First-principles data

r2SCAN+rVV10 predicts that monoclinic HgCdO2(100) on tetragonal SnO2(110) has a W_sep of 0.96 J m-2, a shortest interatomic distance across the interface of 2.10 Å and an interface dipole (ID) of -0.55 eV.
r2SCAN+rVV10 predicts that tetragonal TiAl(110) on cubic AlP(110) (remark: this method failed a lab check: work of separation) has a W_sep of 1.79 J m-2.
r2SCAN+rVV10 gives Ir(111) in contact with LaPO4(010) (monazite structure) (remark: this method failed a lab check: a work of adhesion's change between two substrates) a W_sep of 0.64 J m-2, a min(W_sep, 2γ_metal) of 0.64 J m-2 and a contact angle of 141 deg.
r2SCAN+rVV10 gives Sr(111) in contact with Ta2C(0001) (anti-CdI2 structure) a W_sep of 2.13 J m-2, a min(W_sep, 2γ_metal) of 0.86 J m-2, a contact angle of 0 deg and an interfacial distance of 3.03 Å.